Calculated properties

a C dangling bond (backed by three Si) near the interface of SiO2 on the polar faces of 4H-SiC (model 3), 0.9 Å into the 4H-SiC from interface 2, the C face, (000-1), of 4H-SiC against SiO2 by TASK (remark: one site in one model; shallow levels aren't counted) → thermodynamically stable charge state with EF at the 4H-SiC valence band maximum 0.00 e, most stable charge state when EF lies at the CBM of 4H-SiC -1 e